Simulation summary

compound	space group	functional	ΔH_mix from the Fm-3m end members Pd and Cu [meV atom⁻¹]
L12 Cu3Pd	Pm-3m	MEAM (force field)	-143.1